Calculated properties

formula, symmetry, case, theory, remark, result
Cs2PoI6, Fm-3m, "+4.5% biaxial strain in the (110) plane, other dimensions held", r2SCAN, -, mean nearest-neighbour (NN) spacing 3.295 Å; shortest bond length from I to its first coordination sphere 3.022 Å; maximum distance from I to its first-shell neighbors 3.029 Å
Ca3 Hf1 Mn1 O9 Ti1, No. 156, -, DD-r2SCANH, -, calculated VBM–CBM gap 3.85 eV
In3 Ru7, No. 12, -, r2SCAN, -, average distance from the In site to its first coordination shell 2.874 Å
WAs, I41md, -, PBEsol, -, D(E) averaged from about 0.2 eV below to about 0.2 eV above EF 0.635 states/eV per atom; Fermi-surface average of vF 4.110 10⁵ m/s
Bi2 Mo1 O6, No. 41, -, HSE06, -, calculated smallest direct gap 3.057 eV
Ga2 O7 Si2, No. 12, -, RS-DDH, -, calculated VBM–CBM gap 6.80 eV
As2 Ca1 Zn2, No. 129, on the lattice of CaCu2As2, r2SCAN, doubtful, D(E) averaged from about 0.2 eV below to about 0.2 eV above EF 0.533 states/eV per atom
Al2 Bi1 O8 Sb1, No. 71, -, PBEsol, -, polycrystalline transverse sound velocity 4.003 km/s; Debye temperature from elastic wave velocities 601.1 K
ordered CaAl1.5Ga2.5, No. 38, +3% biaxial strain in the (010) plane, r2SCAN, -, D(E) averaged from about 0.2 eV below to about 0.2 eV above EF 0.208 states/eV per atom; direction-averaged in-plane stress σip (positive for tension) 3.275 GPa
Al2 Ga6 S3 Se5, No. 156, -, HSE06+D3, -, calculated VBM–CBM gap 1.89 eV
Cu2 Se4 Si1, No. 121, +0.8% biaxial strain in the (110) plane, PBEsol, -, D(E) averaged from about 0.2 eV below to about 0.2 eV above EF 0.731 states/eV per atom; energy difference ΔE with respect to the unstrained lattice 0.501 meV/atom; direction-averaged in-plane stress σip (positive for tension) 0.509 GPa
Au2 Ca1 Mg2, No. 139, -, vdW-DF-C09, without LO-TO splitting, top zone-centre optical mode 330 1/cm